Calculated properties

| Crystal | Symmetry | System | observed | Method | Remark | Highest zone-center phonon frequency [cm-1] |
|---|---|---|---|---|---|---|
| Sr5CaMg2Ag4 | #139 | - | - | r2SCAN meta-GGA | without LO-TO splitting | 170 |
| NiAs-type IrSb | - | - | - | PET-OMAD-S (machine-learned potential) | without LO-TO splitting | 182 |
| La3BiSe3 | #12 | - | - | SevenNet-l3i5+D3(BJ) (machine-learned potential) | without LO-TO splitting | 178 |
| Ga3AlPN3 | Pm | -0.8% uniaxial strain along [100] | - | r2SCAN meta-GGA | without LO-TO splitting | 650 |
| CoN | F-43m | -4.5% uniaxial strain along [110] | - | PET-OMAD-S (machine-learned potential) | without LO-TO splitting | 646 |
| rutile VO2 | - | at 10 GPa | VO2 (low-temperature phase, P21/c) at ambient pressure: highest zone-centre phonon 710 cm⁻¹ (infrared-active, E perpendicular to a_m, infrared spectroscopy) | DFT-LDA | without LO-TO splitting | 770 |
| In3Ga2Al2P7 | #119 | - | - | GFN1-xTB (tight binding) | without LO-TO splitting | 387 |
| CdAl4As4Te | #160 | on the lattice of CdAl4P4Te | - | DFT (PBEsol) | without LO-TO splitting | 397 |